First-principles data

Cl6Cs2KTb (space group P4/mmm), P4/mmm configuration, 67% heteroatomic pairs | PBEsol+SOC | total magnetic moment per atom 0.6 μ_B/atom
Co2NiPt2 (space group R3m) | DFT (LDA) | total magnetic moment per atom 1.0 μ_B/atom
GeTiY (space group I4/mmm) | DFT-PBEsol | total magnetic moment per atom 0.4 μ_B/atom
BaMn2PSb (space group I4mm), lattice fixed to that of BaMn2PAs | DFT (r2SCAN) | total magnetic moment per atom 0.8 μ_B/atom
alpha-CrO4Sr2 (space group I4/mmm) | DFT-PBEsol | total magnetic moment per atom 0.3 μ_B/atom
Fe2WCSn (space group P4/mmm), on the lattice of Fe2CrCSn | r2SCAN+SOC | total magnetic moment per atom 0.8 μ_B/atom
VMn2Si (space group P4/mmm), +1.5% biaxial strain in the (001) plane | PBEsol+SOC | total magnetic moment per atom 0.2 μ_B/atom
PuRu2Si2 (space group Fmmm), under biaxial strain of +2.4% in the (001) plane | DFT-PBEsol (remark: not the ground state) | total magnetic moment per atom 0.0 μ_B/atom